[r2SCAN] alpha-quartz SiO2 in P3221, C on Si's site next to interstitial H, charge -1, atom: O with 1 C at 1.41 Å and 1 Si at 1.63 Å, 1.4 Å from the defect: Bader charge of O (ground state) = -1.41 e, change in the Bader charge of O (from the perfect crystal) = 0.21 e
[r²SCAN on r²SCAN+rVV10 geometries] bare amorphous InGaZnO4 substrate, surface O atom (bonded to 3 Zn, and to Si of the adsorbate; 1.6 Å below the adsorbate-free surface's top heavy atom) beside intact adsorbed SiHCl3, θ = 0.86 nm⁻² (remark: one small patch, and a learned potential made the glass; partly dissociated, with a bond stretched by over 18%; at best metastable, as a reacted form is lower): Bader charge of O (ground state) = -1.47 e, Bader charge of O (with the core hole, counting its charge) = -0.90 e
[r2SCAN] corundum (alumina), Bi replacing Al, charge -2: Bader charge of O (one atom 4.2 Å from the defect's centre) = -1.66 e
[r2SCAN] bixbyite In2O3 in Ia-3, no. 206, Ge_In–N_O center, charge q = 0, host site In (CN 6, d(In–O) = 2.18 Å): Bader charge of O (mean over 2 atoms 2.2 Å from the defect's centre) = -1.29 e, Bader charge of O (one atom 2.3 Å from the defect's centre) = -1.29 e, Bader charge of O (one atom 2.4 Å from the defect's centre) = -1.29 e, Bader charge of In (mean over 2 atoms 2.6 Å from the defect's centre) = 1.87 e, Bader charge of In (one atom 2.9 Å from the defect's centre) = 1.87 e, Bader charge of O (one atom 3.0 Å from the defect's centre) = -1.28 e